crystal, space group, theory, result
CuFe₂Ti₃, P4/mmm, r2SCAN, permittivity at 633 nm (ε1) 2.3; permittivity at 633 nm (ε2) 20
Cl₈Cs₃Re, P6₃mc, r2SCAN+rVV10, "sizes of spin moments (with spin-orbit coupling, Re) 1.29 μB; net spin moment (with spin-orbit coupling) 1.93 μB per formula unit"